Computed values

At the r²SCAN level, a neutral Tl monovacancy in rock-salt thallium(I) chloride (Fm-3m, cubic) (Tl-rich case, periodic cell with 32 atoms) (remark: doubtful) shows a formation energy E_f of 2.33 eV. At the GGA-PBE level, β-molybdenum disilicide (0001) (8.8 Å thin film) shows a work function φ of 4.16 eV. In the lab, MoSi2 (I4/mmm) shows a work function of 4.73 eV. According to GGA-PBEsol, a neutral Ge vacancy (site 3 of 7) in Ge7Si (P3m1) (32-atom cell) has an average nearest-neighbor outward relaxation at the defect site of -0.335 angstrom and a maximum host-atom displacement of 0.431 angstrom. According to GGA-PBEsol, rhombohedral NaBiO3 (sodium bismuthate(V)) (R-3c, rhombohedral) has an E_f of -1.15 eV/atom. At the r2SCAN+D3(BJ) level, a two-dimensional (2D) nanosheet of delta-gallium(II) selenide (layer count 2) shows a cleaving energy of 0.26 J/m2. At the GGA-PBE level, trigonal Si2CGe (11-20) (P3m1, trigonal) (6.8 Å thin film) (remark: doubtful: it includes the strain energy of another functional's geometry) shows a surface energy per unit area of 0.32 J/m2. According to LDA, trigonal MoTiN2 (10-10) (P-3m1, trigonal) (9.7 Å thin film) has a surface energy per unit area of 2.42 J/m2. According to revTPSS, cubic PbNaLi2 (Fm-3m, cubic) (remark: doubtful) has a near-Fermi-level density of states (DOS, window half-width ≈ 0.4 eV) of 0.399 states/eV per atom. At the MS2 level, orthorhombic Ti2GeO6 (C222, orthorhombic) (remark: doubtful: it includes the strain energy of another functional's geometry) shows a mixing energy relative to TiO2 and GeO2 in the P6222 structure of -20.57 meV per atom. At the GGA-PBEsol level, triclinic Li3NaB4O8 (P1, triclinic) shows an E_f of -2.39 eV/atom. At the GGA-PBE level, tetragonal Sc2BC2 (110) (I4/mmm, tetragonal) (4.7 Å thin film) shows a mean nearest-neighbour (NN) spacing of 1.768 angstrom, a slab thickness between the outermost nuclei of 2.401 angstrom and a minimum interatomic distance of 1.486 angstrom. According to r²SCAN, monoclinic GaInB2Sb4 (Cm, monoclinic) has a frequency of the highest optical mode at Γ in the computed cell of 530.7 cm^-1. According to GGA-PBEsol, a (110) slab of tetragonal NbP (niobium phosphide) (I4_1md, tetragonal) (8.2 Å thin film) has a mean nearest-neighbour (NN) spacing of 2.460 angstrom, a slab thickness between the outermost nuclei of 7.147 angstrom and a minimum interatomic distance of 2.380 angstrom. According to GGA-PBE, monoclinic AlMnCrSb (001) (P2_1, monoclinic) (5.0 Å thin film) has a mean nearest-neighbour (NN) spacing of 2.635 angstrom, a slab thickness between the outermost nuclei of 3.920 angstrom and a minimum interatomic distance of 2.621 angstrom. According to r2SCAN+D3(BJ), orthorhombic W3NbSe8 (Pmm2, orthorhombic) has a near-Fermi-level density of states (DOS, window half-width ≈ 0.4 eV) of 0.239 states/eV per atom. At the LDA level, Hf3TaS3Se5 (Pm) (remark: doubtful: it includes the strain energy of another functional's geometry) shows an E_f of -1.32 eV/atom.